Simulation summary

Formula	System	Theory	Remark	Result
the reaction Rh(cod)(Cp)* → Rh(cyclo[CCHCHCHCH])(cod)* + H* on Rh(111) precovered with 5.7 NH per nm²	1.57 nm² cell, cod: 1,5-cyclooctadiene	RPBE//rev-vdW-DF2	any barrier to entering the layer is left out	transition-state energy relative to the gas-phase reactant 1.77 eV
the reaction CH3CH(CH3)OH* → CH3CH(CH3)O* + H* on Ir(111) precovered with 11.6 F per nm²	1.03 nm² cell	optB88-vdW//rev-vdW-DF2	the same calculation in rev-vdW-DF2 missed its lab check on clean surfaces' barriers; any barrier to entering the layer is left out	transition-state energy relative to the gas-phase reactant -0.93 eV
reaction Mo((CH3)3CN)2(N(CH3)2)2* → Mo((CH3)3CN)(N(CH3)2)2* + (CH3)3CN* on Mo(110) precovered with 1.1 (CH3)3CN per nm²	slab cell with a surface area of 1.75 nm²	optB88-vdW//rev-vdW-DF2	the same calculation in rev-vdW-DF2 missed its lab check on clean surfaces' barriers; only an estimate, as no saddle converged	transition-state energy relative to the gas-phase reactant -3.77 eV; transition-state energy relative to that on the clean surface, both referenced to the gas phase 0.48 eV
reaction Ru(acac)3* → Ru(CH3C(O)CHC(CH2)O)(acac)2* + H* on Ru(0001) precovered with 5.0 H per nm²	1.59 nm² cell, acac: acetylacetonate	r2SCAN+rVV10//rev-vdW-DF2	the same calculation in rev-vdW-DF2 missed its lab check on clean surfaces' barriers; the search may have missed a lower arrangement of the layer; any barrier to entering the layer is left out	transition-state energy relative to the gas-phase reactant -3.48 eV